Task: estimate the r2SCAN meta-GGA result for Ni5Ir2Zn (Fmm2).
Answer: Ir-site μ_spin magnitude (incl. SOC) 0.46 μ_B and total spin magnetic moment with spin-orbit coupling 3.67 μB per formula unit

Task: estimate the r²SCAN+rVV10 result for K4Pu3SbTe8 (R-3m).
Answer: Pu-site μ_spin magnitude (incl. SOC) 4.80 μ_B and total spin magnetic moment with spin-orbit coupling 14.59 μB per formula unit

Task: estimate the r²SCAN+U result for Nb3W(PO4)6 (R3).
Answer: W-site μ_spin magnitude (incl. SOC) 1.46 μ_B and total spin magnetic moment with spin-orbit coupling 2.96 μB per formula unit

Task: estimate the r²SCAN+U+rVV10 result for TlMnFe2Cl8 (P1).
Answer: Mn-site μ_spin magnitude (incl. SOC) 4.39 μ_B and total spin magnetic moment with spin-orbit coupling 4.00 μB per formula unit

Q: What does r²SCAN+rVV10 give for IrF6 (Pnma)?
A: The Ir-site μ_spin magnitude (incl. SOC) is 1.15 μ_B and the F-site μ_spin magnitude (incl. SOC) is 0.18 μ_B.

Task: estimate the r2SCAN meta-GGA result for LaCo4Sb12 (Im-3).
Answer: La-site μ_spin magnitude (incl. SOC) 0.19 μ_B, Co-site μ_spin magnitude (incl. SOC) 0.72 μ_B and total spin magnetic moment with spin-orbit coupling 2.94 μB per formula unit

Task: estimate the r2SCAN meta-GGA result for YbCo2Ge2 (I4/mmm).
Answer: Co-site μ_spin magnitude (incl. SOC) 0.47 μ_B and total spin magnetic moment with spin-orbit coupling 0.10 μB per formula unit

Task: estimate the r²SCAN+U result for BaCoFeCmO6 (Cm).
Answer: Co-site μ_spin magnitude (incl. SOC) 1.91 μ_B, Fe-site μ_spin magnitude (incl. SOC) 3.56 μ_B, size of the spin moment μS per curium atom with spin-orbit interaction included 6.40 μ_B and total spin magnetic moment with spin-orbit coupling 0.80 μB per formula unit

Task: estimate the r²SCAN+rVV10 result for Cs2LaNpSe4 (P-3m1).
Answer: Np-site μ_spin magnitude (incl. SOC) 3.62 μ_B and total spin magnetic moment with spin-orbit coupling 3.88 μB per formula unit

Task: estimate the r2SCAN meta-GGA result for Fe2VTe4 (C2/m).
Answer: Fe-site μ_spin magnitude (incl. SOC) 3.09 μ_B and V-site μ_spin magnitude (incl. SOC) 2.15 μ_B

Task: estimate the r2SCAN meta-GGA result for Tl2Ra2Ca2Cu3O10 (Imm2).
Answer: Cu-site μ_spin magnitude (incl. SOC) 0.43 μ_B

Task: estimate the r2SCAN meta-GGA result for V6GaSn (Pm-3).
Answer: V-site μ_spin magnitude (incl. SOC) 1.34 μ_B